DFT results

compound & system & method & remark & core-level C 1s binding energy (from the vacuum level of the adsorbate-free surface, calibrated to one measured line) [eV] \\
\hline
hydroxylated α-cristobalite SiO$_2$(101) (single silanols, 4.9 OH/nm²) & C atom (in a molecule with no bond to the surface; bonded to H, O and C) of intact adsorbed MeCHO, surface coverage 0.61 nm⁻² & HSE06 ΔSCF on r²SCAN+rVV10 geometries & its lab check passed, but had no case like this; at best metastable, as a reacted form is lower; less sure, as electrons probably drifted into a level that the hole pulls down & 294.52 \\